[r²SCAN] gallium monoarsenide, (Sn_Ga–Va_As) defect complex, charge state 0 (remark: the vacancy's electrons may be shared out unevenly): mean Bader charge on 2 Ga atoms at 2.7 Å from the defect centre = 0.46 e, Q_Ga (Bader, single atom at r = 3.2 Å from the defect centre) = 0.60 e, mean Bader charge on 3 As atoms at 3.3 Å from the defect centre = -0.70 e, mean Bader charge on 2 As atoms at 3.8 Å from the defect centre = -0.64 e, mean Bader charge on 4 As atoms at 4.1 Å from the defect centre = -0.66 e, mean Bader charge on 2 Ga atoms at 4.2 Å from the defect centre = 0.66 e